Computed values

gas-phase reaction Hacac → CH3C(OH)CHCO + CH3, Hacac: acetylacetone (enol) | a collision-limit estimate on CCSD(T)//PBE0-D3(BJ) with Lindemann falloff (remark: not checked against measurements) | log10 of an upper bound on the rate constant in s⁻¹ (300 °C, in 100 Pa of N2): -15.2
gas-phase reaction Ru(CO)4 → Ru(CO)3 + CO | a collision-limit estimate on PBE0-D3(BJ) with Lindemann falloff (remark: not checked against measurements) | log10 of an upper bound on the rate constant in s⁻¹ (300 °C, in 100 Pa of N2): 1.2
the gas-phase reaction Rh(CH2CHCHCH2)Cp → Rh(CH2CHCHCH)Cp + H | a collision-limit estimate on r2SCAN-D4//PBE0-D3(BJ) with Lindemann falloff (remark: not checked against measurements) | log10 of an upper bound on the rate constant in s⁻¹ (300 °C, in 100 Pa of N2): -18.0
the gas-phase reaction Cu(hfac)2 → Cu(hfac) + hfac, hfac: hexafluoroacetylacetonate | a collision-limit estimate on ωB97M(2)//PBE0-D3(BJ) with Lindemann falloff (remark: not checked against measurements) | log10 of an upper bound on the rate constant in s⁻¹ (300 °C, in 100 Pa of N2): -4.8
gas-phase reaction Ni(iPr-dad)2 → Ni(iPr-dad) + iPr-dad, iPr-dad: 1,4-diisopropyl-1,4-diazabutadiene | a collision-limit estimate on ωB97M-V//PBE0-D3(BJ) with Lindemann falloff (remark: not checked against measurements; spin-contaminated; a ground state's spin is unsure; the products need a change of spin) | log10 of an upper bound on the rate constant in s⁻¹ (300 °C, in 100 Pa of N2): -0.3
gas-phase reaction Pt(acac)2 → Pt(CH3C(O)CHCO)(acac) + CH3, acac: acetylacetonate | a collision-limit estimate on ωB97M-V//PBE0-D3(BJ) with Lindemann falloff (remark: not checked against measurements) | log10 of an upper bound on the rate constant in s⁻¹ (300 °C, in 100 Pa of N2): -10.8
gas-phase reaction Mo(CH2CHCH2)Cp(CO)2 → Mo(CH2CHCH2)(CO)2 + Cp | a collision-limit estimate on CCSD(T)//PBE0-D3(BJ) with Lindemann falloff (remark: not checked against measurements; a ground state's spin is unsure) | log10 of an upper bound on the rate constant in s⁻¹ (300 °C, in 100 Pa of N2): -23.9
gas-phase reaction SiF2 → SiF + F | a collision-limit estimate on r2SCAN-D4//PBE0-D3(BJ) with Lindemann falloff (remark: not checked against measurements) | log10 of an upper bound on the rate constant in s⁻¹ (300 °C, in 100 Pa of N2): -47.4
gas-phase reaction Ir(acac)(cod) → Ir(CH3)(cod) + CH3C(O)CHCO, acac: acetylacetonate, cod: 1,5-cyclooctadiene | transition-state theory on r2SCAN-D4//PBE0-D3(BJ) with Lindemann falloff (remark: the same calculation in ωB97M-V missed its lab check on main-group rates; the saddle lies below the separated products; a bond opens before this saddle, over an unknown barrier) | log10 of an upper bound on the rate constant in s⁻¹ (300 °C, in 100 Pa of N2): -6.9
the gas-phase reaction Ru(PhEt)(chd) → Ru(PhEt) + chd, PhEt: ethylbenzene, chd: 1,3-cyclohexadiene | a collision-limit estimate on CCSD(T)//PBE0-D3(BJ) with Lindemann falloff (remark: not checked against measurements; the products need a change of spin) | log10 of an upper bound on the rate constant in s⁻¹ (300 °C, in 100 Pa of N2): -13.5
gas-phase reaction CH3C(CH2)NC(CH3)NCCH2 → CH3C(CH2)NCCH3 + CH2CN | a collision-limit estimate on CCSD(T)//PBE0-D3(BJ) with Lindemann falloff (remark: not checked against measurements) | log10 of an upper bound on the rate constant in s⁻¹ (300 °C, in 100 Pa of N2): -1.1
gas-phase reaction AlH2(iPr-amd) → AlH(iPr-amd) + H, iPr-amd: N,N'-diisopropylacetamidinate | a collision-limit estimate on ωB97M-V//PBE0-D3(BJ) with Lindemann falloff (remark: not checked against measurements) | log10 of an upper bound on the rate constant in s⁻¹ (300 °C, in 100 Pa of N2): -17.6
gas-phase reaction CH3NC(CH3)NCO → CH3NC(CH3)N + CO | a collision-limit estimate on r2SCAN-D4//PBE0-D3(BJ) with Lindemann falloff (remark: not checked against measurements; a species has a lower, rearranged form; the products need a change of spin) | log10 of an upper bound on the rate constant in s⁻¹ (300 °C, in 100 Pa of N2): -10.6
gas-phase reaction CH3NHCCH → CHCNH + CH3 | a collision-limit estimate on ωB97M-V//PBE0-D3(BJ) with Lindemann falloff (remark: not checked against measurements) | log10 of an upper bound on the rate constant in s⁻¹ (300 °C, in 100 Pa of N2): -8.0
gas-phase reaction NH2CH2CH2NH2 → 2 CH2NH2 | a collision-limit estimate on CCSD(T)//PBE0-D3(BJ) with Lindemann falloff (remark: not checked against measurements) | log10 of an upper bound on the rate constant in s⁻¹ (300 °C, in 100 Pa of N2): -9.6
gas-phase reaction SiH3OCH(CH2N(CH3)2)(CH3) → CH3N(CH2)CH3 + SiH3OCHCH3 | a collision-limit estimate on ωB97M(2)//PBE0-D3(BJ) with Lindemann falloff (remark: not checked against measurements) | log10 of an upper bound on the rate constant in s⁻¹ (300 °C, in 100 Pa of N2): -9.2
the gas-phase reaction MoH2Cp2 → MoCp2 + H2 | transition-state theory on ωB97M(2)//ωB97M-V with Lindemann falloff (remark: the same calculation in ωB97M-V missed its lab check on main-group rates; a bond opens before this saddle, over an unknown barrier; the products need a change of spin) | log10 of an upper bound on the rate constant in s⁻¹ (300 °C, in 100 Pa of N2): -0.6
the gas-phase reaction Si(CH3)3(OH) → Si(CH2)(CH3)2(OH) + H | a collision-limit estimate on ωB97M(2)//PBE0-D3(BJ) with Lindemann falloff (remark: not checked against measurements) | log10 of an upper bound on the rate constant in s⁻¹ (300 °C, in 100 Pa of N2): -21.5
gas-phase reaction SiBr2I2 → SiBr2I + I | a collision-limit estimate on ωB97M(2)//PBE0-D3(BJ) with Lindemann falloff (remark: not checked against measurements) | log10 of an upper bound on the rate constant in s⁻¹ (300 °C, in 100 Pa of N2): -10.3
gas-phase reaction Al(N(CH3)2)Br2 → Al(CH3NCH2)Br2 + H | a collision-limit estimate on PBE0-D3(BJ) with Lindemann falloff (remark: not checked against measurements) | log10 of an upper bound on the rate constant in s⁻¹ (300 °C, in 100 Pa of N2): -15.8
the gas-phase reaction WOBr → WBr + O | a collision-limit estimate on PBE0-D3(BJ) with Lindemann falloff (remark: not checked against measurements) | log10 of an upper bound on the rate constant in s⁻¹ (300 °C, in 100 Pa of N2): -53.3
the gas-phase reaction Pt(CH2CHCH2)2 → PtH(CH2CHCH2) + CH2CCH2 | transition-state theory on PBE0-D3(BJ) with Lindemann falloff (remark: the same calculation in ωB97M-V missed its lab check on main-group rates; the saddle lies below the separated products; a bond opens before this saddle, over an unknown barrier) | log10 of an upper bound on the rate constant in s⁻¹ (300 °C, in 100 Pa of N2): -5.5
gas-phase reaction Ir(EtCp)(cod) → Ir(EtCp) + cod, cod: 1,5-cyclooctadiene | a collision-limit estimate on ωB97M(2)//PBE0-D3(BJ) with Lindemann falloff (remark: not checked against measurements; the products need a change of spin) | log10 of an upper bound on the rate constant in s⁻¹ (300 °C, in 100 Pa of N2): -26.3
gas-phase reaction RhCl(PF3)2 → RhCl(PF3) + PF3 | a collision-limit estimate on r2SCAN-D4//PBE0-D3(BJ) with Lindemann falloff (remark: not checked against measurements; spin-orbit coupling is treated only roughly; a ground state's spin is unsure; the products need a change of spin) | log10 of an upper bound on the rate constant in s⁻¹ (300 °C, in 100 Pa of N2): -0.9